Calculated properties

Crystal, Symmetry, System, Theory, Remark, Result, measured
SrSc2S4, I422, -, PBEsol, -, electron effective mass 0.82 m_0, -
ordered InP0.75Sb0.25, "Amm2, #38", +0.75% biaxial strain in the (100) plane, SOGGA, -, lowest q = 0 optical phonon frequency ν_opt (minus sign if imaginary) 34.01 cm-1, -
AgInSn2, P4/mmm, +6.75% shear strain between [100] and [001], TM, doubtful, E(ε) − E(0) 3.948 meV per atom, -
thortveitite-type indium germanate, "C2/m, #12", +0.5% biaxial strain in the (001) plane, r2SCAN0, -, theoretical E_g^dir 4.964 eV, unstrained In2Ge2O7 (C2/m): band gap = 4.43 eV
Al2GaLu2N5, "I-4m2, #119", -, PBEsol, -, m_h* (harmonic average over directions) 1.252 m_0; polycrystalline shear modulus in the Voigt-Reuss-Hill approximation 51.48 GPa; Hill-averaged Young's modulus 139.5 GPa; elastic stiffness constant C11 283.4 GPa; elastic stiffness constant C12 66.17 GPa, -
V2SSe2Te, "P3m1, #156", -, HSE06, -, DOS near E_F (about ±0.2 eV) 0.195 states/eV per atom; spin polarization around the Fermi energy 55.86 %; maximum site-projected spin moment 1.756 μB, -
Ti2CGe MAX phase, -, -, PBEsol+DMFT, -, max. long-lived d moment (PM state) 0.047 μB; largest instantaneous d-shell magnetic moment 1.563 μB; ratio of the quasiparticle effective mass to the band mass 1.104, -
yttrium fluorosulfide (YSF), "Pnma, #62", "-3% biaxial strain in the (001) plane, other dimensions held", r2SCAN+D3(BJ), -, ε_s 11, -
AlHf2C MAX phase, "P63/mmc, #194", -, optB88-vdW, -, mean atomic volume 17 Å^3/atom, -
CoMnZrGe, "F-43m, #216", -1.5% biaxial strain in the (001) plane, r2SCAN, -, mean atomic volume 13 Å^3/atom, -
BAl2N3, "Cc, #9", "+2% biaxial strain in the (100) plane, other dimensions held", HSE06, -, theoretical band gap 4.1 eV, -
In4NSbAs2, "Pmm2, #25", -, r2SCAN, -, E_form -0.1 eV per atom, -
Ti2Ba3Se6, "I4/mmm, #139", on the lattice of Ba3Ti2S6, r2SCAN, -, lowest q = 0 optical phonon frequency ν_opt (minus sign if imaginary) 40.57 cm-1, -
Y3Ru2Au, P4/mmm, -1.5% uniaxial strain along [100], r2SCAN, -, lowest q = 0 optical phonon frequency ν_opt (minus sign if imaginary) 58.29 cm-1, -
SnGaPt4, "P4/mmm, #123", -, r2SCAN, -, mean atomic volume 18 Å^3/atom, -
CdAu2SiTe4, "I-42m, #121", -, LAK, doubtful: it includes the strain energy of another functional's geometry, E_form -0.2 eV per atom, -
IrPdHf2, "Fm-3m, #225", -, WC, -, mean atomic volume 17 Å^3/atom, -
ordered Mg0.5Zn0.5Pd, "Cmmm, #65", -, r2SCAN, -, mean atomic volume 15 Å^3/atom, -
Nb5Ta, "Cmmm, #65", -, LDA, -, theoretical band gap 0.0 eV, -
vacancy-ordered double perovskite rubidium hexachlorotitanate, -, -, LDA, -, E_form -2.2 eV per atom, formation enthalpy = -1767 kJ/mol
ZnMg2S2Te, "Cmc21, #36", -, r2SCAN, -, ω_max(Γ) of the simulation cell 337.2 cm-1, -
SnMg3Te4, "P4/mmm, #123", -, PET-OMat-S (machine-learned potential), -, lowest q = 0 optical phonon frequency ν_opt (minus sign if imaginary) 36.26 cm-1, -
cotunnite (lead chloride), -, -, r2SCAN, -, bulk modulus 28 GPa, bulk modulus = 34 GPa
C15 NbCr2, Fd-3m, -, MACE-MPA-0 (machine-learned potential), -, lowest q = 0 optical phonon frequency ν_opt (minus sign if imaginary) 147.2 cm-1, -